The Hᵢ-Cᵢ complex in c-Si (charge -1, C1 symmetry, local vibrational mode: the 3rd highest of 6, a bend or wag of H across its bond to C) was studied in DFT (r2SCAN), where its harmonic frequency ω equals 948 cm⁻¹, its harmonic frequency calculated in the 64-atom host supercell with one k-point equals 936 cm⁻¹ and its harmonic vibrational wavenumber after ¹²C → ¹³C isotopic substitution of the defect's C equals 946 cm⁻¹. Within r²SCAN+rVV10, the band of the scissor of NH2 bonded to Hf (one mode per cell) at the reacting site after the step O-HfCl3* + NH3 → O-HfCl2(NH2)* + HCl (earlier: HfCl4 binds at O-H and loses Cl as HCl) on low-cristobalite SiO₂(101) (single-silanol coverage: 4.9 nm⁻²) (1.6 nm² cell) (remark: such values missed their lab check in r2SCAN+rVV10; the product may have lower forms) is found to have a harmonic frequency ω of 1537 cm⁻¹ and a harmonic wavenumber ν̃ of the deuterated analogue (D instead of H) of 1141 cm⁻¹. The band of the antisymmetric Hf-O stretch of O bonded to three Hf (mixed with the skeletal bend at Hf bonded to Cl and six O; one mode per cell) at the reacting site before the step O-HfCl3* + H2O → O-HfCl2(OH)* + HCl (earlier: HfCl4 binds at O-H and loses Cl as HCl) on hydroxylated m-HfO₂(1̄11) surface (OH coverage: 2.3 nm⁻² terminal, 2.3 nm⁻² bridging) (1.3 nm² cell) was studied in DFT (PBEsol) (remark: such values missed their lab check in r2SCAN+rVV10), where its harmonic frequency ω equals 654 cm⁻¹. Within DFT (r2SCAN), the Mg(Al)-C(O) complex in corundum (Al₂O₃) (charge +1, C1 symmetry, local vibrational mode: the only one) (remark: its lab check passed, but had no case like this; may lie within the host's longitudinal optical band) is found to have a harmonic frequency ω of 907 cm⁻¹ and a harmonic vibrational wavenumber after ¹²C → ¹³C isotopic substitution of the defect's C of 888 cm⁻¹.